clean anatase TiO2(101) surface, surface Ti atom (bonded to 5 O, and to Cl of the adsorbate; 0.8 Å below the adsorbate-free surface's top heavy atom) beside intact adsorbed HCl, θ = 0.86 nm⁻² by r2SCAN on r2SCAN+rVV10 geometries → Bader charge on Ti in the ground state 2.27 e, final-state partial charge on Ti from Bader analysis, including the charge of the core hole 2.07 e